First-principles data

Formula & Symmetry & System & observed & Functional & Work function [eV] \\
\hline
(001) Sc$_{3}$AlC$_{4}$ surface & Immm & - & - & DFT (PBEsol) & 2.4 \\
(010) MgPd$_{2}$Sn$_{2}$ surface & Pmmn & - & - & r2SCAN meta-GGA & 4.3 \\
(11-28) Sc$_{2}$BiSe surface & P6$_{3}$/mmc & - & - & r2SCAN meta-GGA & 3.5 \\
gamma-TiAl & P4/mmm & (110) surface & - & r2SCAN+rVV10 & 4.0 \\
(110) Mg$_{2}$CoGa$_{3}$ surface & Cmcm & - & - & r2SCAN meta-GGA & 4.0 \\
(010) Ti$_{8}$Si surface & C2/m & - & - & DFT (PBEsol) & 4.0 \\
(123) Rh$_{5}$Ga$_{6}$ surface & Immm & - & - & r2SCAN meta-GGA & 4.8 \\
PmBi2 & Pnma & (101) surface & - & r2SCAN meta-GGA & 4.1 \\
Gd2Hg & I4/mmm & (103) surface & - & r2SCAN meta-GGA & 3.4 \\
(221) Fe$_{5}$Pt$_{3}$ surface & Cmmm & - & - & r2SCAN meta-GGA & 4.8 \\
(105) Ti$_{2}$Ta$_{3}$Mo$_{4}$ surface & I4/mmm & - & - & r2SCAN meta-GGA & 4.1 \\
(010) SrMg$_{5}$Ge$_{2}$ surface & Immm & - & - & r2SCAN meta-GGA & 3.0 \\
(010) Mg$_{3}$NiRh$_{2}$ surface & Cmmm & spin polarization neglected & - & r2SCAN meta-GGA & 4.2 \\
LiSc4O5 & I4/m & (310) surface & - & r2SCAN meta-GGA & 2.6 \\
Sr2Fe2Ge2N & C2/m & (001) surface & - & r2SCAN meta-GGA & 2.7 \\
(01-12) Mn$_{4}$Co$_{3}$ surface & R-3 & - & - & r2SCAN meta-GGA & 4.0 \\
Ga & Cmce & (001) surface & Ga (Cmce): work function 4.12 eV (photoelectric) & r2SCAN+rVV10 & 4.2 \\
(100) V$_{5}$Ge$_{3}$ surface & I4/mcm & - & - & r2SCAN meta-GGA & 3.5 \\
(013) eta-Ta$_{2}$N$_{3}$ surface & Pnma & - & - & r2SCAN meta-GGA & 4.2 \\
TiNiSb & F-43m & (110) surface & - & r2SCAN meta-GGA & 4.3 \\
(10-12) CePt$_{4}$B surface & P6/mmm & - & - & r2SCAN meta-GGA & 4.4 \\
LaY2Ga4 & Immm & (001) surface & - & r2SCAN meta-GGA & 2.9 \\
(51-1) Pd$_{8}$Au$_{3}$ surface & C2/m & - & - & r2SCAN meta-GGA & 5.3 \\
(311) Nb$_{3}$Pt surface & Fm-3m & - & - & r2SCAN meta-GGA & 3.8 \\
(100) CuIn surface & Pnma & - & - & RPBE & 3.9 \\
(131) Hf$_{5}$ZrN$_{6}$ surface & C2/m & - & - & r2SCAN meta-GGA & 2.1 \\
(201) Nb$_{3}$B$_{2}$ surface & P4/mbm & - & Nb3B2 (P4/mbm): work function 3.3 eV (thermionic emission) & DFT (PBEsol) & 4.3 \\
(001) CaMg$_{2}$Rh surface & Pnma & - & - & r2SCAN meta-GGA & 3.3 \\
(10-17) Hf$_{2}$V$_{3}$Co surface & R-3m & spin polarization neglected & - & r2SCAN meta-GGA & 3.7 \\
Rh2InTe & P21/c & (010) surface & - & r2SCAN meta-GGA & 4.4 \\
Fe3AlSi2 & P-3m1 & (10-13) surface, no spin & - & r2SCAN meta-GGA & 4.8 \\
(10-14) Ta$_{6}$Zn$_{7}$ surface & R-3m & - & - & r2SCAN meta-GGA & 4.2 \\